1. Ti-doped monoclinic HfO2 (P21/c) with 6.25% of cation sites substituted, epitaxial constraint: polar phase (111), biaxial strain +1%, orientation of lowest energy for this phase, 1 SQS, Hf30Ti2O64: r2SCAN+rVV10 (remark: not checked against measurements; the monoclinic phase is strongly distorted) average clamped static dielectric constant 32.3, static out-of-plane κ at fixed strain, long axis ≈55° and twofold axis ≈55° from the film normal, normal within its acute angle 22.1, orientationally averaged ε_∞ 4.65, minimum principal static dielectric constant (clamped, constant strain) 16.5, intermediate principal static κ at fixed strain 26.3, ε_max^S (static, largest principal value) 54.1
2. HfO2:Ba (3.12 cat%) in the monoclinic P21/c phase with compensating V_O on 1.56% of sites, epitaxial constraint: polar phase (001), biaxial strain -2%, orientation of lowest energy for this phase, 1 SQS, Hf31BaO63: GGA-PBEsol (remark: not checked against measurements) average clamped static dielectric constant 17.7, out-of-plane static dielectric constant (constant strain, long axis parallel to the film normal, twofold axis perpendicular to it) 15.5, orientationally averaged ε_∞ 4.99, minimum principal static dielectric constant (clamped, constant strain) 15.0, intermediate principal static κ at fixed strain 18.8, ε_max^S (static, largest principal value) 19.3
3. tetragonal (P42/nmc) HfO2 with La on 6.25% of the cation sites and Ta on 6.25% of the cation sites, clamped to the polar phase's (001) plane at -2% biaxial strain, in its own lowest orientation, one quasi-random Hf28La2Ta2O64 cell: r²SCAN (remark: the same calculation in r2SCAN+rVV10 missed its lab check; the tetragonal cell is distorted, and is tetragonal only on average) average clamped static dielectric constant 26.9, static dielectric constant ε_33 along the film normal (fixed strain, 4-fold axis along the normal) 18.3, minimum principal static dielectric constant (clamped, constant strain) 18.2, intermediate principal static κ at fixed strain 30.9, ε_max^S (static, largest principal value) 31.6
4. P42/nmc tetragonal ZrO2 containing 6.25% cerium on the metal sites, epitaxial constraint: polar phase (001), biaxial strain -2%, orientation of lowest energy for this phase, 1 SQS, Zr30Ce2O64: GGA-PBEsol (remark: the same calculation in r2SCAN+rVV10 missed its lab check) average clamped static dielectric constant 40.0, static ε^S_33 in the film frame, with the fourfold axis in the film plane 51.5, minimum principal static dielectric constant (clamped, constant strain) 21.4, intermediate principal static κ at fixed strain 47.1, ε_max^S (static, largest principal value) 51.5
5. SrTiO3 in its perovskite form, pseudomorphic (001) layer, in-plane strain ε_xx = ε_yy = -1%, I4cm, pseudocubic axes b ≥ a, one domain, constant-strain conditions at 0 K: GGA-PBEsol (remark: the same calculation in r2SCAN+rVV10 missed its lab check; functionals disagree over twofold along one direction; functionals disagree on how polar it is; the cell is polar, so this may be a frozen ferroelectric's response; omits the quantum motion that keeps real SrTiO3 non-polar) mean static dielectric constant ε_0 296, out-of-plane ε(0) 98.2, static κ along the a axis 390, static permittivity in the b direction 401, static k value in the c direction 98.2
6. Y- and Nb-codoped o-HfO2 (Pca2₁), Y at 3.12% and Nb at 3.12% of the cation sublattice, fully relaxed, single Hf30YNbO64 SQS: DFT-LDA average clamped static dielectric constant 21.6, ε_a at fixed strain (static, long axis) 19.5, ε_b at fixed strain (static) 23.9, κ along the polar axis c (static, fixed strain) 21.4
7. tetragonal (P42/nmc) HfO2 with La on 6.25% of the cation sites and F on 3.12% of the anion sites, stress-free, one quasi-random Hf30La2O62F2 cell: DFT-LDA (remark: the same calculation in r2SCAN+rVV10 missed its lab check; linear only in small fields; functionals disagree widely) average clamped static dielectric constant 43.0, minimum principal static dielectric constant (clamped, constant strain) 22.1, intermediate principal static κ at fixed strain 44.5, ε_max^S (static, largest principal value) 62.5
8. polar orthorhombic ZrO2 (space group Pca2_1) with compensating V_O on 1.56% of O sites and Y on 6.25% of cation sites, the dopants filling adjacent cation planes normal to the b axis in turn, no external stress, supercell composition Zr30Y2O63: GGA-PBEsol average clamped static dielectric constant 27.1, orientationally averaged ε_∞ 5.42, ε_a at fixed strain (static, long axis) 22.6, ε_b at fixed strain (static) 28.5, κ along the polar axis c (static, fixed strain) 30.2